With r2SCAN+rVV10, we obtain for Ge5As4P25 in P-1 a volume of 21.4 Å³/atom.
Calculations on orthorhombic PtRuZrHfSb2 in No. 25 with r²SCAN yield a volume of 21.1 Å³/atom.